At the HSE12 level, the (101) rutile tin dioxide surface (10.7-Å-thick slab) (remark: doubtful: it includes the strain energy of another functional's geometry) shows a specific surface energy of 1.70 J/m2.
According to r2SCAN+SOC, the (100) surface of Zr5Ru (C2/m) (20.5 Å film) (remark: doubtful: it includes the strain energy of another functional's geometry) has a specific surface energy of 1.61 J/m2.
According to SevenNet-l3i5 (machine-learned potential), the (101) surface of Zr4In2N (I41/amd) (8.7 Å film) has a specific surface energy of 1.19 J/m2.
According to GGA-PBEsol, the (010) ordered Cd₀.₅Zn₀.₅S₀.₅Se₀.₅ surface (Pm, no. 6) (6.0-Å-thick slab) has a specific surface energy of 0.37 J/m2.
According to r²SCAN, the (100) NaBeP surface (P4/nmm, no. 129) (13.1-Å-thick slab) has a specific surface energy of 0.61 J/m2.
According to PET-OMat-S (machine-learned potential), the (100) surface of Ba2HfS2Se2 (I4/mmm) (4.9 Å film) has a specific surface energy of 0.35 J/m2.
At the r2SCAN-L level, the (110) ordered Mg₀.₅Zn₀.₅Sc surface (P4mm, no. 99) (4.4-Å-thick slab) (remark: doubtful: it includes the strain energy of another functional's geometry) shows a specific surface energy of 1.05 J/m2.
At the r²SCAN level, the (110) ordered CoGa₀.₇₅Al₀.₂₅ surface (P4/mmm, no. 123) (8.0-Å-thick slab) shows a specific surface energy of 1.84 J/m2.
At the SevenNet-l3i5 (machine-learned potential) level, the (112̄0) CaNbB₄ surface (P6/mmm, no. 191) (6.2-Å-thick slab) shows a specific surface energy of 1.75 J/m2.
According to r²SCAN, the (112̄0) WMo₂AlN₄ surface (P3m1, no. 156) (4.4-Å-thick slab) has a specific surface energy of 1.47 J/m2.
At the MACE-MPA-0 (machine-learned potential) level, the (110) Bi₂Ge₂O₇ surface (C2/m, no. 12) (11.3-Å-thick slab) shows a specific surface energy of 0.49 J/m2.
Experiment gives Al (fcc, Fm-3m) a mean surface energy of 1.1 J/m². According to GGA-PBEsol, the (110) surface plane of Al (aluminum) (I4/mmm, no. 139) (16.0-Å-thick slab) has a specific surface energy of 1.09 J/m2.
At the GGA-PBEsol level, the (010) BaAgSbSe₃ surface (P2₁/m, no. 11) (10.6-Å-thick slab) shows a specific surface energy of 0.54 J/m2.
According to r²SCAN, the (100) BaPtPdIn₂ surface (P4/nmm, no. 129) (7.1-Å-thick slab) (remark: doubtful: the cells may differ in a second way, such as a distortion that only some of them made, so their differences needn't come from the stated change) has a specific surface energy of 0.77 J/m2.
At the GGA-PBEsol level, the (110) ScTi₂Fe₃ surface (P4/mmm, no. 123) (12.5-Å-thick slab) shows a specific surface energy of 2.51 J/m2.
At the HSE06 level, the (100) Hf₃NbCN₂ surface (I4mm, no. 107) (9.0-Å-thick slab) (remark: doubtful: it includes the strain energy of another functional's geometry) shows a specific surface energy of 1.68 J/m2.